Li2ZnGeS4 in Pc | DD-r²SCANH with spin-orbit coupling | DD-r²SCANH direct–fundamental gap difference Eg,dir − Eg: 0.16 eV